DFT results

a-Si$_3$N$_4$ (NH$_2$ areal density = 4.3 nm⁻², NH areal density = 4.3 nm⁻²), etch step (*N)SiF3 + HF(g) → *NH + SiF4(g) (HF breaking the last Si-N back bond; once the site has reacted with 2 HF), reacting Si initially has nearest neighbors F at 1.57, 1.58 and 1.59 Å and N at 1.68 Å and loses its bond to the one at 1.68 Å, 1.16 nm² cell | r2SCAN+rVV10 (remark: one patch of a glass that a learned potential made; one site of one small amorphous model; the reference surface relaxed to a lower form; the surface is metastable, as it has a lower form) | calculated gap of the thin slab with its surface states (before the step) 4.15 eV
hydroxylated α-Al$_2$O$_3$(0001) (5.1 terminal OH nm⁻², 5.1 bridging OH nm⁻²), reaction O-H* + SiH2Cl2 → O-SiH2Cl* + HCl (first ligand exchange), cell area 1.37 nm² | HSE06-D3(BJ)//r2SCAN+rVV10 | calculated gap of the thin slab with its surface states (before the step) 6.73 eV | highest occupied level of the slab (before the step, relative to vacuum) -8.36 eV | lowest unoccupied level of the slab (before the step, relative to vacuum) -1.63 eV | calculated gap of the thin slab with its surface states (after the step, with any gaseous product gone) 6.76 eV | highest occupied level of the slab (after the step, with any gaseous product gone, relative to vacuum) -8.32 eV | lowest unoccupied level of the slab (after the step, with any gaseous product gone, relative to vacuum) -1.56 eV
α-cristobalite SiO$_2$(101) with a surface NH$_2$ density of 4.9 nm⁻², etch step (*O)3Si(NH2) + HF(g) + HF(g) → (*O)3SiF + HF(g) + NH3(g) (HF replacing NH2, with a second HF as the proton's relay), cell area 1.63 nm² | HSE06-D3(BJ)//r2SCAN+rVV10 (remark: the surface is metastable, as it has a lower form) | calculated gap of the thin slab with its surface states (before the step) 6.05 eV | highest occupied level of the slab (before the step, relative to vacuum) -6.70 eV | lowest unoccupied level of the slab (before the step, relative to vacuum) -0.64 eV | calculated gap of the thin slab with its surface states (after the step, with any gaseous product gone) 5.92 eV | highest occupied level of the slab (after the step, with any gaseous product gone, relative to vacuum) -6.76 eV | lowest unoccupied level of the slab (after the step, with any gaseous product gone, relative to vacuum) -0.85 eV
(001)-oriented Si with an otherwise H-saturated 2×1 surface reconstruction, reaction SnH3* + H* → SnH2* + H2(g) (elimination from an adsorbed fragment; the group's H leaves with the other site's H) at the two atoms of one dimer (Si-SnH3 and Si-H), cell area 2.36 nm² | HSE06-D3(BJ)//r2SCAN+rVV10 (remark: its k-points omit Γ, so the gap may be too wide; the path's product lies well above the lowest) | calculated gap of the thin slab with its surface states (after the step, with any gaseous product gone) 1.57 eV | highest occupied level of the slab (after the step, with any gaseous product gone, relative to vacuum) -5.33 eV | lowest unoccupied level of the slab (after the step, with any gaseous product gone, relative to vacuum) -3.76 eV